{"formula": "amorphous InGaZnO_x (In/Ga/Zn molar ratio 1/1/2)", "case": "metal with a share of the trapped electrons at an O vacancy (charge 0)", "xc": "LAK on r2SCAN geometries", "remark": "such values missed their lab check; a learned potential made the glass; some sites may ionize in a larger cell; some sites include a lasting rearrangement of the glass", "size of the quadrupole coupling C_Q of ⁶⁷Zn (mean over 10 sites where that is Zn) [MHz]": 19.6, "size of the quadrupole coupling C_Q of ⁶⁷Zn (lowest of 10 sites where that is Zn) [MHz]": 9.2, "size of the quadrupole coupling C_Q of ⁶⁷Zn (highest of 10 sites where that is Zn) [MHz]": 40.1, "scatter (1σ) of the size of the quadrupole coupling C_Q of ⁶⁷Zn (over 10 sites where that is Zn) [MHz]": 10.7}
{"formula": "amorphous Ga-Zn oxide (Ga:Zn = 1:2)", "case": "nearest metal to an H on metal at an O vacancy holding one H (charge +1)", "xc": "r²SCAN", "remark": "such values missed their lab check; a learned potential made the glass; some sites include a lasting rearrangement of the glass", "size of the quadrupole coupling C_Q of ⁶⁷Zn (mean over 5 sites where that is Zn) [MHz]": 17.4, "size of the quadrupole coupling C_Q of ⁶⁷Zn (lowest of 5 sites where that is Zn) [MHz]": 13.0, "size of the quadrupole coupling C_Q of ⁶⁷Zn (highest of 5 sites where that is Zn) [MHz]": 19.9, "scatter (1σ) of the size of the quadrupole coupling C_Q of ⁶⁷Zn (over 5 sites where that is Zn) [MHz]": 3.1, "size of the quadrupole coupling C_Q of ⁷¹Ga (mean over 16 sites where that is Ga) [MHz]": 17.1, "size of the quadrupole coupling C_Q of ⁷¹Ga (lowest of 16 sites where that is Ga) [MHz]": 8.6}
{"formula": "amorphous InGaZnO_x (In/Ga/Zn molar ratio 2/1/3)", "case": "nearest metal to an H on metal at interstitial H (charge -1)", "xc": "LAK on r2SCAN geometries", "remark": "such values missed their lab check; a learned potential made the glass; some sites aren't minima in HSE06; some sites include a lasting rearrangement of the glass; most sites probably have a lower form", "size of the quadrupole coupling C_Q of ⁶⁷Zn (mean over 17 sites where that is Zn) [MHz]": 19.5, "size of the quadrupole coupling C_Q of ⁶⁷Zn (lowest of 17 sites where that is Zn) [MHz]": 8.4, "size of the quadrupole coupling C_Q of ⁶⁷Zn (highest of 17 sites where that is Zn) [MHz]": 38.9, "scatter (1σ) of the size of the quadrupole coupling C_Q of ⁶⁷Zn (over 17 sites where that is Zn) [MHz]": 7.1}
{"formula": "amorphous In-Zn mixed oxide with a molar In-to-Zn ratio of 1:5", "case": "nearest metal to an H on metal at an O vacancy holding two H (charge +2)", "xc": "HSE06 on r2SCAN geometries", "remark": "such values missed their lab check; a learned potential made the glass; some sites include a lasting rearrangement of the glass", "size of the quadrupole coupling C_Q of ⁶⁷Zn (mean over 5 sites where that is Zn) [MHz]": 13.8, "size of the quadrupole coupling C_Q of ⁶⁷Zn (lowest of 5 sites where that is Zn) [MHz]": 6.7, "size of the quadrupole coupling C_Q of ⁶⁷Zn (highest of 5 sites where that is Zn) [MHz]": 22.9, "scatter (1σ) of the size of the quadrupole coupling C_Q of ⁶⁷Zn (over 5 sites where that is Zn) [MHz]": 6.0}